crystal, case, functional, remark, result
amorphous SiO2, "one NH3 molecule, at one cell's bottleneck, in a ring of 11 Si and 11 O atoms, centred 2.2 Å from the nearest atom of the undisturbed glass, closest contact H to O 2.10 Å", r2SCAN+rVV10, not checked against measurements; a learned potential made the glass; a lower path may be missing, "gas permeation barrier, taken as the maximum insertion energy along the easiest path through the glass with respect to the free gas 0.43 eV; migration energy Em (deepest site to the peak of the lowest-barrier path across the glass) 1.18 eV; zero-point contribution to the permeation barrier 0.11 eV"
vitreous CaMgSi₂O₆, "one triplet O2 molecule, at one cell's bottleneck, in a ring of 1 Ca, 5 Si and 6 O atoms, centred 1.24 Å from the nearest atom of the undisturbed glass, closest contact O to Ca 2.34 Å", r2SCAN on r2SCAN+rVV10 geometries, not checked against measurements; a learned potential made the glass; bonds of the glass change; the search can miss sites where the gas takes an electron or reacts; a lower path may be missing, "gas permeation barrier, taken as the maximum insertion energy along the easiest path through the glass with respect to the free gas 2.61 eV; migration energy Em (deepest site to the peak of the lowest-barrier path across the glass) 2.05 eV"
vitreous MgSiO₃, "one H2O molecule, at one cell's bottleneck, in a ring of 2 Mg, 5 Si and 7 O atoms, centred 1.65 Å from the nearest atom of the undisturbed glass, closest contact H to O 1.65 Å", r2SCAN+rVV10, "not checked against measurements; a learned potential made the glass; for the intact gas, which may also react with the glass; a lower path may be missing", "gas permeation barrier, taken as the maximum insertion energy along the easiest path through the glass with respect to the free gas 0.52 eV; migration energy Em (deepest site to the peak of the lowest-barrier path across the glass) 1.97 eV; zero-point contribution to the permeation barrier 0.13 eV"
vitreous HfO₂, "one triplet O2 molecule, at one cell's bottleneck, in a ring of 4 Hf and 4 O atoms, centred 1.73 Å from the nearest atom of the undisturbed glass, closest contact O to O 2.17 Å", r2SCAN+rVV10, "not checked against measurements; a learned potential made the glass; bonds of the glass change; the search can miss sites where the gas takes an electron or reacts; for the intact gas, which may also react with the glass; the gas is partly an ion, which semilocal DFT favours; some of the gas's spin passes to the glass; a lower path may be missing; the top is approximate, as no saddle converged", "gas permeation barrier, taken as the maximum insertion energy along the easiest path through the glass with respect to the free gas 3.19 eV; migration energy Em (deepest site to the peak of the lowest-barrier path across the glass) 2.86 eV; zero-point contribution to the permeation barrier 0.05 eV"
amorphous TiSi2O6, "one H2O molecule, at one cell's bottleneck, in a ring of 3 Ti, 6 Si and 9 O atoms, centred 2.05 Å from the nearest atom of the undisturbed glass, closest contact H to O 1.85 Å", PBE0-D3(BJ) on r2SCAN+rVV10 geometries, not checked against measurements; a learned potential made the glass; bonds of the glass change; a lower path may be missing, "gas permeation barrier, taken as the maximum insertion energy along the easiest path through the glass with respect to the free gas 0.34 eV; migration energy Em (deepest site to the peak of the lowest-barrier path across the glass) 1.82 eV"
vitreous Ga₂O₃, "one triplet O2 molecule, at one cell's bottleneck, in a ring of 5 Ga and 5 O atoms, centred 1.66 Å from the nearest atom of the undisturbed glass, closest contact O to Ga 2.28 Å", rev-vdW-DF2 on r2SCAN+rVV10 geometries, not checked against measurements; a learned potential made the glass; bonds of the glass change; the search can miss sites where the gas takes an electron or reacts; a lower path may be missing, "gas permeation barrier, taken as the maximum insertion energy along the easiest path through the glass with respect to the free gas 3.29 eV; migration energy Em (deepest site to the peak of the lowest-barrier path across the glass) 2.41 eV"
vitreous GeS₂, "one Kr atom, at the bottleneck of one simulation cell, centered 2.32 Å from the nearest atom of the unperturbed glass, shortest guest–host contact Kr···S 3.10 Å", rev-vdW-DF2 on r2SCAN+rVV10 geometries, not checked against measurements; a learned potential made the glass, "gas permeation barrier, taken as the maximum insertion energy along the easiest path through the glass with respect to the free gas 0.65 eV; migration energy Em (deepest site to the peak of the lowest-barrier path across the glass) 0.99 eV"
amorphous Si:H at 10 at.% H concentration (cell composition H₁₂Si₁₀₈), "one Xe atom, at one cell's bottleneck, in a ring of 11 Si atoms, centred 2.19 Å from the nearest atom of the undisturbed glass, closest contact Xe to Si 2.90 Å", PBE0-D3(BJ) on r2SCAN+rVV10 geometries, not checked against measurements; a learned potential made the glass; bonds of the glass change; a lower path may be missing, "gas permeation barrier, taken as the maximum insertion energy along the easiest path through the glass with respect to the free gas 5.73 eV; migration energy Em (deepest site to the peak of the lowest-barrier path across the glass) 5.96 eV"
"amorphous Si₄₀C₄₄H₆₀ (SiC:H, [H] = 42 at.%)", "one NO molecule, at the bottleneck of one simulation cell, centered 1.84 Å from the nearest atom of the unperturbed glass, shortest guest–host contact N···H 1.84 Å", PBE0-D3(BJ) on r2SCAN+rVV10 geometries, "not checked against measurements; the glass is a bond-switching model; the search can miss sites where the gas takes an electron or reacts; for the intact gas, which may also react with the glass", "gas permeation barrier, taken as the maximum insertion energy along the easiest path through the glass with respect to the free gas 1.40 eV; migration energy Em (deepest site to the peak of the lowest-barrier path across the glass) 1.71 eV"
amorphous InGaZnO4, "one Kr atom, at one cell's bottleneck, centred 1.62 Å from the nearest atom of the undisturbed glass, closest contact Kr to Zn 2.59 Å", r2SCAN on r2SCAN+rVV10 geometries, not checked against measurements; a learned potential made the glass; bonds of the glass change; a lower path may be missing, "gas permeation barrier, taken as the maximum insertion energy along the easiest path through the glass with respect to the free gas 4.83 eV; migration energy Em (deepest site to the peak of the lowest-barrier path across the glass) 2.59 eV"
vitreous Ta₂O₅, "one triplet O2 molecule, at one cell's bottleneck, in a ring of 6 Ta and 6 O atoms, centred 1.72 Å from the nearest atom of the undisturbed glass, closest contact O to O 2.51 Å", r2SCAN+rVV10, not checked against measurements; a learned potential made the glass; the search can miss sites where the gas takes an electron or reacts, "gas permeation barrier, taken as the maximum insertion energy along the easiest path through the glass with respect to the free gas 0.75 eV; migration energy Em (deepest site to the peak of the lowest-barrier path across the glass) 0.96 eV; zero-point contribution to the permeation barrier 0.05 eV"
"boron-doped amorphous silica (4 B per 15 Si, Si₃₀B₈O₇₂ supercell)", "one N2 molecule, at one cell's bottleneck, in a ring of 6 Si, 2 B and 8 O atoms, centred 1.99 Å from the nearest atom of the undisturbed glass, closest contact N to O 2.64 Å", rev-vdW-DF2 on r2SCAN+rVV10 geometries, not checked against measurements; the glass is a bond-switching model, "gas permeation barrier, taken as the maximum insertion energy along the easiest path through the glass with respect to the free gas 0.76 eV; migration energy Em (deepest site to the peak of the lowest-barrier path across the glass) 1.04 eV"
vitreous Zr₂Al₂O₇, one Kr atom, PBE0-D3(BJ) on r2SCAN+rVV10 geometries, "not checked against measurements; a learned potential made the glass; in some cells the gas only turns or shifts at the saddle, or a lower path may be missing, or what the saddle joins is unconfirmed, or the barrier is only a lower bound for its path", "permeation energy barrier ΔE_perm (top of the easiest pathway through the glass, with the free gas as zero), median value for 5 cells 6.02 eV; overall diffusion barrier along the optimal minimum-energy path (MEP) through the glass, referenced to the lowest-energy site (5-cell median) 4.24 eV"
vitreous LaAlO₃, "one H2 molecule, at one cell's bottleneck, in a ring of 2 Al, 2 La and 4 O atoms, centred 1.79 Å from the nearest atom of the undisturbed glass, closest contact H to O 1.81 Å", r2SCAN on r2SCAN+rVV10 geometries, "not checked against measurements; a learned potential made the glass; for the intact gas, which may also react with the glass", "gas permeation barrier, taken as the maximum insertion energy along the easiest path through the glass with respect to the free gas 1.29 eV; migration energy Em (deepest site to the peak of the lowest-barrier path across the glass) 1.24 eV"
vitreous GeSe₂, "one NH3 molecule, at one cell's bottleneck, in a ring of 10 Ge and 10 Se atoms, centred 2.37 Å from the nearest atom of the undisturbed glass, closest contact N to Se 2.65 Å", rev-vdW-DF2 on r2SCAN+rVV10 geometries, "not checked against measurements; a learned potential made the glass; the top is approximate, as no saddle converged", "gas permeation barrier, taken as the maximum insertion energy along the easiest path through the glass with respect to the free gas -0.04 eV; migration energy Em (deepest site to the peak of the lowest-barrier path across the glass) 0.41 eV"
vitreous Hf₂Si₂O₅N₂, "one N2 molecule, at one cell's bottleneck, in a ring of 1 Hf, 5 Si, 4 N and 2 O atoms, centred 2.15 Å from the nearest atom of the undisturbed glass, closest contact N to O 2.32 Å", r2SCAN on r2SCAN+rVV10 geometries, "not checked against measurements; a learned potential made the glass; for the intact gas, which may also react with the glass", "gas permeation barrier, taken as the maximum insertion energy along the easiest path through the glass with respect to the free gas 2.85 eV; migration energy Em (deepest site to the peak of the lowest-barrier path across the glass) 2.25 eV"